* gold iridium oxide AuIrO₂ (P6₃/mmc, No. 194), with the lattice vectors of AuAlO₂: r2SCAN meta-GGA (remark: doubtful: two programs disagree under PBEsol; without LO-TO splitting) maximum zone-center phonon frequency (no LO-TO splitting) 778 cm-1
* intermetallic BaMgAu₂Sn (F222, No. 22): DFT (PBEsol) cell volume per atom 24.9 A^3/atom
* MgLuNO (Pmma): DFT (PBEsol) electron effective mass m* 0.28 m0
* Ti₃SeS₅ (R3, No. 146), with the lattice vectors of Zr₃SeS₅: HSE06+D3(BJ) calculated minimum direct band gap 0.899 eV
* titanium tungsten ruthenium carbide TiWRuC (P6̄m2, No. 187): DFT-LDA formation enthalpy -0.39 eV per atom
* beryllium mercury cadmium sulfide BeHgCdS₃ (Imm2, No. 44): r2SCAN meta-GGA formation enthalpy -0.68 eV per atom
* intermetallic Ca₁₀CuAg (I4/mmm, No. 139): BEEF-vdW cell volume per atom 36.9 A^3/atom
* rutile-type iridium(IV) oxide, (110) biaxial strain, ε = -2.4%: LAK electronic DOS in a window of about ±0.2 eV centered on the Fermi energy 0.460 states/eV per atom